Calculated properties

Formula  Symmetry  Functional  Cohesive energy by AFQMC [eV per atom]  Share of the cohesive energy that comes from correlation [%]
bridgmanite (MgSiO3)  -  AFQMC on cohesion (with the RPA's size correction)  5.84  33
Cs2SiP2  Ibam  AFQMC on cohesion (with the RPA's size correction)  3.27  48
RbAgMoS4  I-4  AFQMC on cohesion (with the RPA's size correction)  3.87  63
RbSbO3  R-3  AFQMC on cohesion (with the RPA's size correction)  4.09  52
Cs2HgS2  C2/m  AFQMC on cohesion (with the RPA's size correction)  2.62  45
Cu2CdSiS4  I-42m  AFQMC on cohesion (with the RPA's size correction)  3.83  45
Zr(HPO4)F2  P2  AFQMC on cohesion (with the RPA's size correction)  5.58  33
Li3C2Br  Cm  AFQMC on cohesion (with the RPA's size correction)  4.19  28
Li2BeF4  Fd-3m  AFQMC on cohesion (with the RPA's size correction)  4.82  23
Sr4CaO5  I4/m  AFQMC on cohesion (with the RPA's size correction)  5.26  36
MgBeTe2  I-42d  AFQMC on cohesion (with the RPA's size correction)  3.23  34
Ge2TeO6  P-31m  AFQMC on cohesion (with the RPA's size correction)  4.45  55
MgTi(BO3)2  R-3  AFQMC on cohesion (with the RPA's size correction)  6.40  31
LiAt  Fm-3m  AFQMC on cohesion (with the RPA's size correction)  2.78  35
Ag2BiIO6  R3  AFQMC on cohesion (with the RPA's size correction)  3.10  77
In2AlAs3  I-4m2  AFQMC on cohesion (with the RPA's size correction)  3.36  47